A primary knock-on nitrogen atom in boron nitride (BN) [F-43m] (4 B nearest neighbours, 184-atom supercell at 0 K, initial velocity ~3° from [-1-1-1] and 3° from the vector to one of those neighbours, aimed to miss the B atom 1.6 Å ahead by 0.1 Å) was studied in r2SCAN molecular dynamics, where its peak kinetic energy of the most energetic secondary recoil for a primary recoil of 32.6 eV equals 19.3 eV, its peak kinetic energy of the most energetic secondary recoil for a primary recoil of 35.7 eV equals 21.8 eV, its peak kinetic energy of the most energetic secondary recoil for a primary recoil of 42.8 eV equals 27.4 eV, its peak kinetic energy of the most energetic secondary recoil for a primary recoil of 51.4 eV equals 34.4 eV, its peak kinetic energy of the most energetic secondary recoil for a primary recoil of 61.6 eV equals 42.8 eV and its peak kinetic energy of the most energetic secondary recoil for a primary recoil of 74 eV equals 53.3 eV.
Within r2SCAN molecular dynamics, a primary knock-on arsenic atom in aluminum arsenide (AlAs) [F-43m] (PKA coordinated by 4 Al, 144-atom supercell, 0 K, recoil direction [0.32 -0.48 1], 26° from the direction to a bonded neighbor, impact parameter 1.1 Å with the Al atom 2.2 Å ahead) is found to have a peak kinetic energy of the most energetic secondary recoil for a primary recoil of 18.8 eV of 6.1 eV and a peak kinetic energy of the most energetic secondary recoil for a primary recoil of 20.6 eV of 6.7 eV.